Computed values

RuSe₂ (ruthenium diselenide) (space group C2/m, No. 12) by r2SCAN+rVV10 → effective electron mass at 21° to the [101̄] direction 1.4 m_e, electron effective mass along the b axis 1.7 m_e, effective electron mass at 19° to the [101] direction 2.5 m_e
Ca2MgZn3Al4 (space group P-4m2) by r2SCAN → resistivity–mean free path product along the worst axis 28.8 ×10⁻¹⁶ Ω m²
Ni₄VZr₂As₄ (space group Pm, No. 6) by r2SCAN → elastic modulus c11 215 GPa, elastic modulus c12 90.9 GPa, elastic modulus c13 88.0 GPa, elastic modulus c22 222 GPa, elastic modulus c23 98.7 GPa, elastic modulus c33 260 GPa
Pt₂AcLiSi₂ (space group P3̄m1, No. 164) by r2SCAN → average QTAIM atomic volume of Li 3.0 Å3, average QTAIM atomic volume of Ac 25.5 Å3, average QTAIM atomic volume of Pt 25.4 Å3, average QTAIM atomic volume of Si 16.3 Å3
Au₆LaCa₂ (space group P6/mmm, No. 191) by r2SCAN → N(EF) 0.52 per eV per atom
α-LiGaO2 (space group R-3m) by r2SCAN → electron effective mass in the ab plane 0.38 m_e, me* along c 0.58 m_e
InAu₅Ca₆ (space group Cmmm, No. 65) by r2SCAN → optical reflectivity R at 450 nm 38 %, optical reflectivity R at 550 nm 55 %, optical reflectivity R at 633 nm 73 %, optical reflectivity R at 650 nm 75 %
ZnCuTi (space group P6̄m2, No. 187) by r2SCAN → Cu quadrupolar coupling constant CQ (absolute value) 11.7 MHz, highest zero-field quadrupole resonance frequency of the Cu nuclei 5.84 MHz, Vzz(Zn) 6.42 ×10²¹ V/m², Zn-site field-gradient asymmetry parameter 0.00, Zn quadrupolar coupling constant CQ (absolute value) 18.9 MHz, highest zero-field quadrupole resonance frequency of the Zn nuclei 5.68 MHz
Ta₂Li₂O₃F₆ (space group P3₁21, No. 152) by r2SCAN → valence-band separation Ev1 − Ev2 0.00 eV
Hf3Ru5B2 (space group P4/mbm) by r2SCAN → absorptive part of the interband relative permittivity at 3 eV 25, absorptive part of the interband relative permittivity at 5 eV 13
Ga₃ZnSr₄ (space group Pmm2, No. 25) by r2SCAN → occupation n_3d per Zn atom 10, barycentre of the filled part of the Zn 3d band referenced to the Fermi energy -7.27 eV, occupation n_4s per Ga atom 1.5, barycentre of the filled part of the Ga 4s band referenced to the Fermi energy -5.90 eV, occupation n_4p per Ga atom 3.1, barycentre of the filled part of the Ga 4p band referenced to the Fermi energy -1.43 eV
HfMnSb₂O₈ (space group Cmmm, No. 65) by r2SCAN+U shifted to the HSE06 gap → calculated absorption onset relative to the band gap 0.87 eV, direct-transition absorption onset at α = 10 × 10⁴ cm⁻¹ 4.25 eV, direct contribution to the absorption coefficient at 589 nm 0.15 per μm, ideal solar cell efficiency for a 0.5 μm thick absorber with direct absorption only 9.6 %
Ru₃TbB₂ (space group P6/mmm, No. 191), 99Ru Mössbauer spectrum by r2SCAN → δIS (Ru, rel. to Ru metal) -0.17 mm/s, quadrupolar coupling constant at the Ru nucleus -0.52 mm/s, Vzz(Ru) -6.70 ×10²¹ V/m², Ru-site field-gradient asymmetry parameter 0.81
HgCdSe2 (space group R3m) by r2SCAN+rVV10 → Hg 5d partial density of states at the Fermi level per eV per Hg atom 0.001, Cd 4d partial density of states at the Fermi level per eV per Cd atom 0.00, Se 4p partial density of states at the Fermi level per eV per Se atom 0.003
CoBa₂F₆ (space group Cmce, No. 64) by r2SCAN+U → average net Bader charge per Ba atom 1.72 e, average net Bader charge per Co atom 1.52 e, average net Bader charge per F atom -0.83 e
MnSb4Se7 (space group C2/m) by r2SCAN+rVV10 → shortest Mn–Se distance 2.58 Å, shortest Sb–Se distance 2.63 Å
Rh₁₂BaP₆ (space group R3̄m, No. 166) by r2SCAN → optical reflectivity R at 450 nm 47 %, optical reflectivity R at 550 nm 48 %, optical reflectivity R at 633 nm 49 %, optical reflectivity R at 650 nm 49 %
Ru₃Ta₅ (space group Cmmm, No. 65) by r2SCAN → N(EF) with SOC 0.49 per eV per atom, cohesive energy per atom with spin-orbit coupling (SOC) 7.35 eV atom⁻¹
Ir₂FeZr₃ (space group Cmmm, No. 65) by r2SCAN → shortest Zr–Fe distance 2.80 Å, shortest Zr–Ir distance 2.82 Å
GaZn₃Ba₂ (space group Fmmm, No. 69) by r2SCAN → perceptual lightness L* 78, CIE 1976 a* coordinate 0.00, b* 22, CIELAB chroma 22
ordered MnAs₀.₅P₀.₅ (space group Pmmn, No. 59) by r2SCAN → average QTAIM atomic volume of Mn 10.8 Å3, average QTAIM atomic volume of As 22.1 Å3, average QTAIM atomic volume of P 19.7 Å3
Sr3VBr8 (space group C222) by r2SCAN+U+rVV10 → E_hull 90 meV/atom, crystal density 3.60 g/cc
ordered CdSe₀.₅S₀.₅ (space group I4̄2d, No. 122) by r2SCAN+rVV10 → Pugh's ratio B/G 3.83, longitudinal sound velocity 3.88 km s⁻¹, transverse speed of sound 1.71 km s⁻¹, average sound velocity 1.93 km s⁻¹, θD 192 K, lower limit of lattice thermal conductivity 0.45 W/mK
Pt₆CoW (space group C2/m, No. 12) by r2SCAN → K0 267 GPa